Task: estimate the B3PW91 result for orthorhombic AsB4BiSb2 (Amm2) (+0.8% biaxial strain parallel to (001)).
Answer: theoretical electronic band gap 1.55 eV

Task: estimate the PET-MAD-S 1.6 (machine-learned potential) result for Ba2Au6Tl5Pb (Pm).
Answer: volume 26.8 A^3/atom

Q: What does DFT (LDA) give for tetragonal InNi2Ti2 (P4/mbm)?
A: The formation energy is -0.47 eV/atom.

Task: estimate the DFT-r2SCAN result for NiPtCo6 (P4/nmm) (on the lattice of NiPtCu6).
Answer: near-Fermi-level density of states (DOS, window half-width ≈ 0.4 eV) 0.869 states/eV per atom, electron spin polarization in an energy window around EF -68.89 % and highest spin magnetic moment among all atomic sites 2.098 Bohr magnetons

Task: estimate the DFT-PBEsol result for tetragonal OTi2Zr2 (P4/mmm).
Answer: volume 16.2 A^3/atom

Q: What does DFT-r2SCAN give for monoclinic Br12Ir2KNa2Rb3 (Cm) (remark: doubtful)?
A: The electron effective mass m* is 1.01 m₀.

Task: estimate the DFT-PBEsol result for MoIrCo6 (P4/mmm).
Answer: formation energy 0.03 eV/atom

Task: estimate the r2SCAN+D3(BJ) result for chloranil (C6Cl4O2) (remark: doubtful).
Answer: directionally averaged hole effective mass (harmonic mean) 2.656 m₀